Calculated properties

According to HISS, Ta substituting for Hf in Mg2Hf2Pt3 (space group R-3m) (1-in-8 replacement) has a density of states N(E) averaged over approximately EF ± 0.4 eV of 0.339 states/eV per atom.

At the HSEsol level, Ga substituting for In in Pd2InO4 (space group C2/c) (1-in-4 replacement) shows a density of states N(E) averaged over approximately EF ± 0.4 eV of 0.083 states/eV per atom.

At the DFT (r2SCAN) level, neutral O in an interstitial position in Y3Zn4Ga4 (space group C2/m) (simulation box of 33 atoms) shows a density of states N(E) averaged over approximately EF ± 0.4 eV of 0.227 states/eV per atom.

According to DFT (PBEsol), I substituting for Se (site 1 of 8) in a sheet of HfTa2TiSe8 (1-in-32 replacement) has a density of states N(E) averaged over approximately EF ± 0.4 eV of 0.355 states/eV per atom.

According to hybrid DFT (HSE06), a neutral Ca vacancy defect in SrCa2LaNi (space group P4/mmm) (simulation box of 30 atoms) has a density of states N(E) averaged over approximately EF ± 0.4 eV of 0.721 states/eV per atom.

According to DFT (PBEsol), Zr substituting for Ti (site 1 of 2) in Ti3Rh (space group Cmcm) (1-in-24 replacement) has a density of states N(E) averaged over approximately EF ± 0.4 eV of 1.052 states/eV per atom.

At the r2SCAN+rVV10 level, Zr3ZnIn2 (space group P4/mmm) shows a density of states N(E) averaged over approximately EF ± 0.4 eV of 0.709 states/eV per atom.

At the SG4 level, Rh substituting for Ir (next to 4 Ir and 8 Nb) in Nb3Ir4Zn (space group P4/mmm) (1-in-16 replacement) shows a density of states N(E) averaged over approximately EF ± 0.4 eV of 0.790 states/eV per atom.

At the HISS level, Hf substituting for Ta in Ta2V3Rh (space group P63/mmc) (1 in 12) shows a density of states N(E) averaged over approximately EF ± 0.4 eV of 0.595 states/eV per atom.

At the DFT (r2SCAN) level, Hg substituting for Al in IrAl2O6 (space group P4_2/mnm) (1-in-8 replacement) shows a density of states N(E) averaged over approximately EF ± 0.4 eV of 0.422 states/eV per atom.

According to r2SCAN+D3(BJ)-ATM, La6RuIr2Rh (space group R3) has a density of states N(E) averaged over approximately EF ± 0.4 eV of 0.531 states/eV per atom.

According to hybrid DFT (HSE06), PtNi3Si2 (space group P4mm) has a density of states N(E) averaged over approximately EF ± 0.4 eV of 0.147 states/eV per atom.

According to DFT (PBEsol), AgF3 (silver(III) fluoride) (space group Pnma) has a density of states N(E) averaged over approximately EF ± 0.4 eV of 0.294 states/eV per atom.

At the DFT (PBEsol) level, S substituting for Te in CrPd5Te (space group P4/mmm) (1-in-4 replacement) (remark: not the ground state) shows a density of states N(E) averaged over approximately EF ± 0.4 eV of 0.858 states/eV per atom, a degree of spin polarisation around EF of 62.85 %, a M_tot per cell of 14.58 μB and a maximum site-projected spin moment of 3.240 μB.

At the rVV10 level, La2Pt4SnSi3 (space group P-4m2) shows a density of states N(E) averaged over approximately EF ± 0.4 eV of 0.524 states/eV per atom.

According to DFT (r2SCAN), Y substituting for La (18-fold site) in LaCo4B (space group P6/mmm) (1-in-6 replacement) has a density of states N(E) averaged over approximately EF ± 0.4 eV of 0.787 states/eV per atom, a degree of spin polarisation around EF of -54.59 %, a M_tot per cell of 24.74 μB and a maximum site-projected spin moment of 1.920 μB.

At the DFT (r2SCAN) level, Ga substituting for Si in Pd4Si (space group Fdd2) (1-in-6 replacement) shows a density of states N(E) averaged over approximately EF ± 0.4 eV of 0.467 states/eV per atom.

According to LAK, Nb substituting for W in HfWC (space group P31m) (x_Nb = 16.7%) has a density of states N(E) averaged over approximately EF ± 0.4 eV of 0.458 states/eV per atom.

According to HSE03+SOC, Zr4TiC5 (space group R-3m) has a density of states N(E) averaged over approximately EF ± 0.4 eV of 0.120 states/eV per atom.

According to DFT (LDA), Li substituting for Ag in Mg3Ag2Ga9 (space group Immm) (x_Li = 25%) has a density of states N(E) averaged over approximately EF ± 0.4 eV of 0.289 states/eV per atom.

According to DFT (LDA), Li substituting for Au (site 2 of 3) in Pd2Au5Zn (space group Pbam) (x_Li = 10%) has a density of states N(E) averaged over approximately EF ± 0.4 eV of 0.270 states/eV per atom.

According to DFT (r2SCAN), Rh2Pt4In3Sn5 (space group Pm) has a density of states N(E) averaged over approximately EF ± 0.4 eV of 0.356 states/eV per atom and an alloy formation enthalpy from the R-3m parent compounds RhPt2Sn4 and RhPt2In4 of -27.47 meV per atom.

At the DFT (r2SCAN) level, LaMnIn5 (space group P4/mmm) shows a density of states N(E) averaged over approximately EF ± 0.4 eV of 0.503 states/eV per atom, a degree of spin polarisation around EF of -12.91 % and a maximum site-projected spin moment of 3.903 μB.

According to DFT (r2SCAN), Ti2Fe2Co7Au (space group Pm) (far pair) (remark: doubtful) has a density of states N(E) averaged over approximately EF ± 0.4 eV of 0.910 states/eV per atom, a degree of spin polarisation around EF of -50.56 %, a M_tot per cell of 31.32 μB, a maximum site-projected spin moment of 3.185 μB and a pairwise interaction energy ΔE_int (positive = repulsive) of -0.409 eV.

According to GAM, Cl substituting for S (next to 3 W) in a sheet of TaW2SnS8 (1-in-32 replacement) has a density of states N(E) averaged over approximately EF ± 0.4 eV of 0.276 states/eV per atom.

According to GFN1-xTB (tight binding), a neutral Si vacancy (site 5 of 15) in SnSi15 (space group P3m1) (64-atom cell) has a density of states N(E) averaged over approximately EF ± 0.4 eV of 0.158 states/eV per atom.

According to DFT (r2SCAN), Mg substituting for Ag in Pt3Ag (space group I4/mmm) (1-in-8 replacement) has a density of states N(E) averaged over approximately EF ± 0.4 eV of 0.999 states/eV per atom.

According to DFT (PBEsol), Ge substituting for Ga (10-fold site) in Sr2Ga3 (space group Fdd2) (1-in-18 replacement) has a density of states N(E) averaged over approximately EF ± 0.4 eV of 0.514 states/eV per atom.

According to hybrid DFT (HSE06), a neutral Au vacancy defect (5-fold site) in Ba2Au3InGa4 (space group P-4m2) (simulation box of 30 atoms) has a density of states N(E) averaged over approximately EF ± 0.4 eV of 0.420 states/eV per atom.

At the DFT (PBEsol) level, CaLa13Zr2 (space group Amm2) (close pair) shows a density of states N(E) averaged over approximately EF ± 0.4 eV of 1.488 states/eV per atom.

According to DFT (LDA), a neutral O vacancy defect in KLi6IrO6 (space group R-3m) (simulation box of 28 atoms) has a density of states N(E) averaged over approximately EF ± 0.4 eV of 0.367 states/eV per atom, a degree of spin polarisation around EF of -58.45 %, a M_tot per cell of 4 μB and a maximum site-projected spin moment of 1.306 μB.

According to DFT (r2SCAN), a neutral Si vacancy defect in Ni3ZnSi2 (space group P6/mmm) (simulation box of 36 atoms) has a density of states N(E) averaged over approximately EF ± 0.4 eV of 0.419 states/eV per atom.